DFT results

r²SCAN run on tetragonal MoFr2OI5 (I4mm, tetragonal), -4.5% [110] uniaxial strain, lateral dimensions fixed (remark: not the ground state) finished: net moment = 0.11 μB/atom
optB88-vdW run on Ca2SnS3 (P-3m1) (remark: without LO-TO splitting) finished: top optical phonon = 299 cm-1